Simulation summary

With r2SCAN ΔSCF, we obtain for S on O's site next to a vacancy of Si in alpha-quartz SiO2 [P3221] (charge 0, atom: S with 2 O at 1.62 Å and 1 Si at 2.47 Å, part of the defect) (remark: such values missed their lab check, which had only other elements) a S 2p binding energy minus that of sulfur substituting for oxygen in charge state 0 of 4.30 eV, a S 2p initial-state CLS vs. S_O (q = 0) of 4.30 eV and a final-state contribution to the S 2p core-level shift relative to S on the O site in charge state 0 of 0.00 eV.